## Al2InAs3 (space group Cmc21), +0.75% uniaxial strain along [001]
PBEsol results
energy relative to the unstrained cell: 0.482 meV/atom
uniaxial stress, positive in tension: 0.900 GPa

## Si-III, -1.5% uniaxial strain along [110]
r2SCAN results
energy relative to the unstrained cell: 2.250 meV/atom
uniaxial stress, positive in tension: -2.683 GPa

## Ni3AgIn4 (space group Im-3m), +2.25% shear strain between [001] and [110]
PET-OMAD-S (machine-learned potential) results
energy relative to the unstrained cell: 1.255 meV/atom
shear stress: 1.126 GPa

## YTiF6 (space group Fm-3m), +1% biaxial strain in the (110) plane, other dimensions held
PET-OMat-S (machine-learned potential) results
energy relative to the unstrained cell: 2.087 meV/atom
mean in-plane stress, positive in tension: 1.808 GPa